First-principles data

Crystal & Space group & Case & Functional & Result \\
\hline
Al2InSe2S & - & sheet & r2SCAN & average distance from each atom to its closest neighbor 2.414 Å; z_max − z_min of the atomic positions 5.238 Å; cell length a 3.786 Å; unit-cell edge length b 19.69 Å; average distance from Al to its 4 nearest neighbors 2.459 Å \\
ordered W0.5Mo0.5S2 & Pmmn, #59 & sheet, layer number N = 1 & MACE-MPA-0+D3(BJ) (machine-learned potential) & cleaving energy 0.52 J m-2 \\